We ran r²SCAN on monoclinic W3MoGe2Si6 (C2/m, No. 12) and found that its lattice constant a is 8.533 Å, its unit cell dimension b is 3.238 Å and its lattice constant c is 12.53 Å.
When Lu at the La position (Lu_La) (site 3 of 3) in tetragonal La4Cu4O4SSe3 (P4mm, No. 99) (1 out of 8) is calculated with GGA-PBEsol, the lattice constant a is 5.625 Å, the lattice constant c is 8.555 Å, the average distance from the dopant site to its 4 nearest neighbors is 2.167 Å and the relative variation of the volume per atom is -1.274 %.